Computed values

zinc chloride in Pna2_1 was studied in PBEsol, where its calculated bandgap equals 4.0 eV.

Within PBEsol, CdSrF4 in R-3m is found to have a conduction-band effective mass of 0.53 m_e.

the Ti2GeSi3(100) surface in C2 (6.3 Å film) was studied in PBEsol, where its γ_surf equals 2.0 J m-2.

Within PET-MAD-S 1.6 (machine-learned potential), WAlBi in I4mm is found to have a G_Hill of 80.84 GPa, an aggregate Young's modulus Y (VRH) of 198.1 GPa, an elastic stiffness c11 of 224.3 GPa, an elastic stiffness c12 of 106.5 GPa, an elastic stiffness c13 of 69.82 GPa and an elastic stiffness c33 of 164.7 GPa.